DFT-r2SCAN run on In3Ni2Y (P6/mmm, hexagonal) finished: ρλ product along the least favorable axis = 12.9 ×10⁻¹⁶ Ω m²